Na2PdSe2 (Cmc21), (100) surface, 5.5 Å film / PBEsol / mean distance to the nearest neighbour 2.593 Å / distance between the film's outermost nuclei 3.910 Å / shortest distance between two atoms 2.365 Å
Hf₃TaSe₄Te₄ (#8), nanosheet, 1L / r2SCAN+D3(BJ) / mean distance to the nearest neighbour 2.704 Å / height between the outermost atoms 3.676 Å / lattice constant a 3.782 Å / lattice constant b 13.12 Å
Pt5Cu4 (I4/mmm), (100) surface, 16.1 Å film / r2SCAN / mean distance to the nearest neighbour 2.611 Å / distance between the film's outermost nuclei 14.69 Å / shortest distance between two atoms 2.539 Å
PbHfO₃ (#148), (112̄0)-oriented surface, film thickness 11.0 Å / r2SCAN / mean distance to the nearest neighbour 2.082 Å / distance between the film's outermost nuclei 10.08 Å / shortest distance between two atoms 1.964 Å
SrAu2Zn2 (P4/nmm), (100) surface, 4.5 Å film / r2SCAN / mean distance to the nearest neighbour 2.692 Å / distance between the film's outermost nuclei 2.704 Å / shortest distance between two atoms 2.563 Å
HfZr₄Zn (#123), (101)-oriented surface, film thickness 12.2 Å / r2SCAN / mean distance to the nearest neighbour 2.999 Å / distance between the film's outermost nuclei 11.15 Å / shortest distance between two atoms 2.889 Å
LaRhPdIn2 (P4/nmm), (100) surface, 9.1 Å film / r2SCAN / mean distance to the nearest neighbour 2.606 Å / distance between the film's outermost nuclei 8.225 Å / shortest distance between two atoms 2.458 Å
In₂Al (#15), (001)-oriented surface, film thickness 13.3 Å / r2SCAN / mean distance to the nearest neighbour 2.882 Å / distance between the film's outermost nuclei 11.82 Å / shortest distance between two atoms 2.731 Å
rhombohedral Ni3Se2 (R32), (0001) surface, 14.2 Å film / r2SCAN / mean distance to the nearest neighbour 2.346 Å / distance between the film's outermost nuclei 13.24 Å / shortest distance between two atoms 2.313 Å
CaMgSb (I4/mmm), (100) surface, 4.4 Å film / r2SCAN / mean distance to the nearest neighbour 3.005 Å / distance between the film's outermost nuclei 2.438 Å / shortest distance between two atoms 2.949 Å
MgAg2In (Fm-3m), (110) surface, 4.7 Å film / r2SCAN / mean distance to the nearest neighbour 2.883 Å / distance between the film's outermost nuclei 2.522 Å / shortest distance between two atoms 2.875 Å
RbO₄I (#88), (001)-oriented surface, film thickness 9.7 Å / HSE06 / mean distance to the nearest neighbour 1.964 Å / distance between the film's outermost nuclei 8.493 Å / shortest distance between two atoms 1.757 Å
PtAuBi₂ (#166), (112̄0)-oriented surface, film thickness 8.0 Å / r2SCAN / mean distance to the nearest neighbour 2.767 Å / distance between the film's outermost nuclei 6.018 Å / shortest distance between two atoms 2.709 Å
UGeTe (#139), (100)-oriented surface, film thickness 4.1 Å / PBEsol / mean distance to the nearest neighbour 2.835 Å / distance between the film's outermost nuclei 3.693 Å / shortest distance between two atoms 2.682 Å
monoclinic WP₂, (010)-oriented surface, film thickness 6.3 Å / r2SCAN / mean distance to the nearest neighbour 2.379 Å / distance between the film's outermost nuclei 4.850 Å / shortest distance between two atoms 2.215 Å
ZrAgZn₂ (#225), (110)-oriented surface, film thickness 9.0 Å / r2SCAN / mean distance to the nearest neighbour 2.732 Å / distance between the film's outermost nuclei 7.605 Å / shortest distance between two atoms 2.633 Å